DFT results

Within transition-state theory on r2SCAN+rVV10, the reaction MoCl5 → MoCl4* + Cl* at a full inhibitor layer of 3-hexyne (bound by hexyne → C6H9* + ½ H2; 3.2 per nm²) on bare Ru(0001) (1.57 nm² cell, gas at 10 Pa) (remark: not checked against measurements; a product has no bond to the surface, and might desorb; an unconfirmed saddle; each molecule is taken to wait as the bound ion; with estimated vibrations) is found to have a log10 of the reverse rate constant in s⁻¹ (400 °C) of 6.6.
Within RPBE, molybdenum replacing aluminum (MoAl) in CsCl-type AlRu (remark: not checked against measurements) is found to have an isotropic principal value of the elastic dipole (positive if it expands the crystal) of 3.4 eV.
Within r2SCAN on HSE06 geometries, the fluorine–fluorine complex (F_i–F_i) in monoclinic GaInO4Zn [P2/m, #10] (Ga and Zn ordered in rows, charge -1, spin 1/2, about Cs symmetry, nucleus: Zn with 6 O at 2.00 to 2.29 Å, 2.24 Å from the atom with the most spin) (remark: this charge is never the stable one; the isotropic part lacks core polarization) is found to have an isotropic ⁶⁷Zn hyperfine coupling a of -24.9 MHz and an axial ⁶⁷Zn hyperfine coupling b (A∥ = a + 2b) of -2.56 MHz.
A silicon vacancy (VSi) in 4H-CSi [P6_3mc, #186] (4H polytype, charge -3, spin 1/2, on the quasi-cubic site of Si, about Cs symmetry, nucleus: Si with 4 C at 1.84 to 1.90 Å, 1.84 Å from the atom with the most spin) was studied in r2SCAN on HSE06 geometries (remark: the isotropic part lacks core polarization), where its isotropic ²⁹Si hyperfine coupling a equals 29.8 MHz and its axial ²⁹Si hyperfine coupling b (A∥ = a + 2b) equals 0.96 MHz.
Within r²SCAN, H interstitial near the amorphous HfO2/amorphous InGaZn4O7 interface (2.7 Å from interface 1 in a-HfO2, bonded to 1 O for q = +1 and to 1 Ga + 1 Zn for q = -1) (remark: one site in one model; a metastable level in HSE06; its depth differs with its charge; the same calculation in HSE06 missed its lab check) is found to have a transition level above valence band of amorphous InGaZn4O7 (0/-1) of 0.44 eV.
the gas-phase protolysis MoO2Cl2 + HN(CH3)2 → MoO2(N(CH3)2)Cl + HCl was studied in transition-state theory with Eckart tunneling on PBE0-D3(BJ)//ωB97X-D3(BJ) (remark: the same calculation in ωB97M-V missed its lab check on rates), where its log10 of the rate constant in cm³ molecule⁻¹ s⁻¹ (100 °C, high-pressure limit) equals -18.8, its log10 of the rate constant in cm³ molecule⁻¹ s⁻¹ (200 °C, high-pressure limit) equals -17.9, its log10 of the rate constant in cm³ molecule⁻¹ s⁻¹ (300 °C, high-pressure limit) equals -17.3 and its log10 of the rate constant in cm³ molecule⁻¹ s⁻¹ (400 °C, high-pressure limit) equals -16.8.
An O atom (bonded to 3 In and 1 Zn at 2.00 to 2.45 Å) in a-InGaZnO (In:Ga:Zn = 3:1:1) (melt-quench model no. 1, without defects) was studied in r2SCAN with semicore states (remark: such values missed their lab check; a learned potential made the glass), where its quadrupole coupling C_Q of ¹⁷O equals 2.38 MHz.
Within r2SCAN+rVV10, a rearranged surface-fluorinated m-ZrO2(-111) slab bearing F, with HF adsorbed at an areal density of 6.0 nm⁻² (1.33 nm² surface cell) (remark: a rebuilt layer, which a real surface needn't reach; from a provisional projection) is found to have a mean ICOHP of the intact back bonds to F before the modification (lifted surface Zr bonded to 2 F of the added atoms) of -3.72 eV and a mean ICOHP of the intact back bonds to F after the modification (lifted surface Zr bonded to 2 F of the added atoms) of -3.37 eV.